Calculations on 8H-silicon carbide (+0.8% equibiaxial strain in (10-10)) with PET-OMAD-S (machine-learned potential) yield an energy relative to the unstrained cell of 2.066 meV/atom and a mean in-plane stress, positive in tension of 4.000 GPa. Calculations on WMoO6 [Imma] (+1.8% shear strain between [010] and [001]) with r2SCAN yield an energy relative to the unstrained cell of 0.766 meV/atom and a shear stress of 0.962 GPa. Calculations on Zn<sub>3</sub>GeO<sub>4</sub> [R3m] (-0.5% equibiaxial strain in (0001)) with rev-vdW-DF2 yield an energy relative to the unstrained cell of 0.472 meV/atom and a mean in-plane stress, positive in tension of -1.027 GPa. With CHGNet 0.3.0+D3(BJ) (machine-learned potential), we obtain for Ba3In2O6 [I4/mmm] (-2.4% biaxial strain in the (100) plane, other dimensions held) an energy relative to the unstrained cell of 12.43 meV/atom and a mean in-plane stress, positive in tension of -5.156 GPa.